Computed values

At the PBEsol level, the point defect Cd$_{Mg}$ in hexagonal MgY$_2$N (space group #194) (1/8 substitution) shows a substitution energy of -0.35 eV.
According to PBEsol, the point defect As$_{Ge}$ in thortveitite-type scandium pyrogermanate (1/8 substitution) (remark: doubtful: two programs disagree under PBEsol) has a substitution energy of 2.78 eV.
At the HSE06 level, the point defect Ti$_{As}$ in trigonal BaZrAs$_2$O$_8$ (space group #147) (1/6 substitution) (remark: doubtful: it includes the strain energy of another functional's geometry) shows a substitution energy of -2.68 eV.
According to PET-OMAD-S (machine-learned potential), the point defect Au$_{Ag}$ (site 2 of 3) in orthorhombic Pd$_3$Ag$_5$ (space group #65) (1/20 substitution) has a substitution energy of -0.17 eV.
According to MACE-MPA-0 (machine-learned potential), Zn substituting for Al (12-fold site) in NpAl4 (space group C2/c) (1 in 24) (remark: not the ground state) has a substitution energy of 0.33 eV.
According to r²SCAN, the point defect Ag$_{Cu}$ in tetragonal Cu$_2$CdGeTe$_4$ (space group #121) (1/8 substitution) has a substitution energy of 0.14 eV.
According to optPBE-vdW, the point defect S$_{Br}$ in monoclinic Ba$_2$HgO$_2$Br$_2$ (space group #12) (1/8 substitution) (remark: doubtful: it includes the strain energy of another functional's geometry) has a substitution energy of 2.67 eV.
According to MACE-MPA-0 (machine-learned potential), the point defect Cl$_{O}$ (site 1 of 7) in triclinic Y$_3$TaO$_7$ (space group #2) (1/28 substitution) has a substitution energy of 2.66 eV.
At the r²SCAN level, the point defect F$_{O}$ (site 2 of 3) in monoclinic Pd$_4$AgO$_8$ (space group #12) (1/16 substitution) shows a substitution energy of -1.40 eV.
At the MACE-MPA-0 (machine-learned potential) level, the point defect Ag$_{In}$ in tetragonal Y$_2$ZrInC (space group #123) (1/6 substitution) shows a substitution energy of 1.22 eV.
At the PBEsol level, the point defect Sc$_{Ti}$ in cubic Ti$_4$Ir$_7$Si$_6$ (space group #229) (1/8 substitution) shows a substitution energy of -1.07 eV.
At the PBEsol level, Cd substituting for Cu (next to 3 Al, 3 Co, 1 Cu and 4 Hf) in Hf2CoCu3Al2 (space group P3m1) (1 in 12) shows a substitution energy of 1.13 eV.
At the r2SCAN+SOC level, W substituting for Sc in Sc6Si2C (space group Fm-3m) (1 in 24) (remark: doubtful: it includes the strain energy of another functional's geometry) shows a substitution energy of 1.66 eV.
According to SevenNet-0 (machine-learned potential), the point defect Si$_{As}$ (site 2 of 3) in trigonal ordered AlP$_{0.25}$As$_{0.75}$ (space group #156) (1/12 substitution) has a substitution energy of 1.33 eV.
At the r2SCAN+D3(BJ) level, the point defect O$_{N}$ in hexagonal Sr$_3$IrN$_3$ (space group #176) (1/12 substitution) shows a substitution energy of -2.84 eV.
According to HSE06, the point defect P$_{S}$ in tetragonal AgCu$_2$TiS$_4$ (space group #121) (1/16 substitution) has a substitution energy of 0.57 eV.
According to PBEsol, the point defect Y$_{Th}$ in Th3P4-type Th$_3$As$_4$ (1/12 substitution) has a substitution energy of 0.34 eV.
According to HSE06, Br substituting for Se in Ge4SeTe3 (space group Pm) (1 in 4) (remark: doubtful: it includes the strain energy of another functional's geometry) has a substitution energy of 0.88 eV.
According to r²SCAN, the point defect Si$_{As}$ (next to 6 Hf) in trigonal ordered Hf$_{1.5}$Zr$_{0.5}$BiAs (space group #156) (1/8 substitution) has a substitution energy of 0.69 eV.
At the r2SCAN+D3(BJ) level, the point defect Au$_{Ta}$ (site 2 of 2) in 4H(b)-tantalum diselenide (1/12 substitution) shows a substitution energy of 4.12 eV.
According to PET-MAD-S 1.6 (machine-learned potential), Pb substituting for Si (site 1 of 7) in Sn4Ge5Si7 (space group Cm) (1 in 14) has a substitution energy of 0.71 eV.
According to rev-vdW-DF2, the point defect Sb$_{S}$ in monoclinic ordered NaAlS$_{0.5}$Se$_{1.5}$ (space group #5) (1/6 substitution) (remark: doubtful: it includes the strain energy of another functional's geometry) has a substitution energy of 3.42 eV.
At the PET-OMat-S (machine-learned potential) level, the point defect Ni$_{Fe}$ in hexagonal FeCoAs (space group #189) (1/9 substitution) shows a substitution energy of -0.22 eV.
At the r²SCAN level, the point defect Rh$_{Ir}$ in hexagonal Zr$_5$Ir$_3$ (space group #193) (1/12 substitution) shows a substitution energy of 0.41 eV.